First-principles data

crystal	space group	case	theory	result
rutile SnO2	P42/mnm	Re on Sn's site	DD-RSH-CAM	nearest-neighbour Re–O distance, charge state +3 1.85 angstrom; off-center displacement of Re (charge state +3) 0.00 angstrom; nearest-neighbour Re–O distance, charge state +2 1.88 angstrom; off-center displacement of Re (charge state +2) 0.00 angstrom; nearest-neighbour Re–O distance, charge state +1 1.94 angstrom; off-center displacement of Re (charge state +1) 0.00 angstrom
GaInO4Zn	R3m, rhombohedral	point defect Re_In	HSE06	nearest-neighbour Re–O distance, charge state +1 2.05 angstrom; off-center displacement of Re (charge state +1) 0.00 angstrom